compound & space group & system & theory & remark & result \\
\hline
gaseous CoClBr & - & name: bromochlorocobalt & ωB97M-V//ωB97X-D3(BJ) & - & GS spin multiplicity 4 \\
SrAs$_{3}$ & C2/m, #12 & DFT structure at the r2SCAN level, a axis longest and c shortest & HSE & without dispersion, so weakly bound layers or chains may lie too far apart; its Fermi surface is small, so slight doping could change this greatly; this method found a gap on its coarse mesh, which may be false & resistivity × mean free path (constant MFP, based on direction-averaged conductivity) 2160 ×10⁻¹⁶ Ω m² \\
Ni + Se system (two neutral atoms in free space) & - & lowest electronic state found, relative to the separated-atom limit & scalar-relativistic LDA & not checked against measurements & energy relative to the separated atoms at R = 2 Å -4.880 eV \\
S-substitutional Se in freestanding ML 1T-PtS$_{2}$ & - & - & HSE & the defect holds the carrier little better than the perfect sheet does; such values missed their lab check & trap level E$_{t}$ − E$_{v}$ (+/0) -0.32 eV; trap depth E$_{c}$ − E$_{t}$ (+/0) 3.01 eV; Fermi-level position of the +1/0 charge-state transition, with the vacuum level as zero -7.34 eV; trap level E$_{t}$ − E$_{v}$ (0/-) 2.94 eV; trap depth E$_{c}$ − E$_{t}$ (0/-) -0.25 eV; Fermi-level position of the 0/-1 charge-state transition, with the vacuum level as zero -4.08 eV \\
MoO$_{2}$(acac) adsorbed on the Mo(111) surface & - & acac: acetylacetonate & r²SCAN+rVV10//rev-vdW-DF2 & the same calculation in rev-vdW-DF2 missed its lab check & formation energy taking Mo(s), CH$_{4}$(g), H$_{2}$O(g) and H$_{2}$(g) as the reference states -0.05 eV \\
amorphous InGaZnO$_{4}$ with a low mass density of 5.24 g cm⁻³ & - & Zn atom (bonded to 4 O; 2.37 Å from the defect) at interstitial H (charge -1; as H on metal; nearest metals Ga at 1.6 Å, Zn at 2.4 Å, Zn at 2.4 Å, Zn at 2.8 Å and In at 3.0 Å) & LAK on r²SCAN geometries & such values missed their lab check; a learned potential made the glass; usually not the lowest form at this charge & C_Q (e²qQ/h) of ⁶⁷Zn -24.7 MHz \\
TiAl$_{3}$ & I4/mmm, #139 & B$_{\mathrm{i}}$ migration, fastest diffusion direction, in the (001) plane, p(B$_{2}$H$_{6}$) = p(H$_{2}$) = 1 bar, assuming a dilute solution and no compound formation & r²SCAN + harmonic transition-state theory & not checked against measurements; beyond the dilute limit, so only a formal value & log₁₀[Φ/(atoms m⁻¹ s⁻¹)] at 400 °C 10.5; log₁₀[Φ/(atoms m⁻¹ s⁻¹)] at 800 °C 17.0 \\
C & Fd-3m & interstitial As, in the lowest form on its migration path & r²SCAN & this method missed its lab check & trace of the relaxation volume tensor for q = +1, E$_{F}$ at the VBM 21.6 Å3; relaxation volume in charge state +1 with the Fermi level at the conduction band minimum 22.4 Å3 \\